DFT results

1. ZrSeTe [Cm, No. 8], As_Te defect (site 1 of 4), 1 out of 12: SG4 (remark: doubtful: it includes the strain energy of another functional's geometry) substitution energy 0.9 eV
2. CuAuPt4(110) [P4/mmm, No. 123], film 7.8 angstroms in thickness: hybrid DFT (HSE06) work function 5.5 eV
3. InHBr(001) [C2/m, No. 12], film 4.5 angstroms in thickness: DFT-PBEsol calculated band gap 2.9 eV
4. Sn2Sc6Ge [P31m, No. 157], neutral Vac_Sc defect (11-fold site), vs. pure elements, 27 atoms/cell: hybrid DFT (HSE06) (remark: doubtful: it includes the strain energy of another functional's geometry) formation energy 2.3 eV
5. SnAlS2 [R-3m, No. 166], neutral C_i defect, supercell of 28 atoms: vdW-DF-C09 density of states within about 0.4 eV of the Fermi level 0.134 states/eV per atom
6. Mo2Se3Te [P-6m2, No. 187], Cl_Te defect, 1 out of 6: HSE06+D3(BJ) (remark: doubtful) net spin moment of the cell 1 μB
7. InSn2 [I4/mmm]: DFT-PBEsol density of states within about 0.2 eV of the Fermi level 0.520 states/eV per atom
8. ZnAg2Sr [R3m, No. 160]: DFT-PBEsol density of states within about 0.4 eV of the Fermi level 0.424 states/eV per atom